Simulation summary

According to r²SCAN, Hf3TiCN3 in Amm2 has a cell volume per atom of 11 A^3/atom.
According to r2SCAN+rVV10, CdI2-type hafnium disulfide (ε_[1-100] = +1.2%, uniaxial) has a cell volume per atom of 22 A^3/atom.